- MnPt6Ni5 intermetallic (No. 123): vdW-DF-cx density of states within about 0.4 eV of the Fermi level 1.414 states/eV per atom, spin polarisation near the Fermi level -35.44 %, largest spin moment on one atom 3.738 μB
- Al2B4N5As (No. 156), same cell size and shape as Al2B4N5P: optB88-vdW (remark: doubtful: the k-mesh, or the interpolation on it, may be too coarse) density of states within about 0.4 eV of the Fermi level 0.163 states/eV per atom
- Nb3TiSi2C6 (No. 156): GGA-PBEsol density of states within about 0.4 eV of the Fermi level 0.303 states/eV per atom
- TiCrCAs (No. 160): PW91 density of states within about 0.4 eV of the Fermi level 0.807 states/eV per atom
- ordered Si0.5Ge0.25Sn0.25 (No. 8), under +5.4% shear between [010] and [100]: GGA-PBEsol density of states within about 0.4 eV of the Fermi level 0.128 states/eV per atom, energy relative to the unstrained cell 7.158 meV/atom, shear stress 1.808 GPa
- NiPdRh4S8 (nickel palladium rhodium sulfide) (No. 216), biaxial ε∥ = -1.2%, (001) plane: GGA-PBE density of states within about 0.4 eV of the Fermi level 0.613 states/eV per atom, energy relative to the unstrained cell 2.568 meV/atom, mean in-plane stress, positive in tension -1.852 GPa
- In5GaSb6 (indium gallium antimonide) (No. 12): GGA-PBE (remark: doubtful) density of states within about 0.4 eV of the Fermi level 0.555 states/eV per atom
- Zr2CN (No. 12): LDA (VWN) density of states within about 0.4 eV of the Fermi level 0.265 states/eV per atom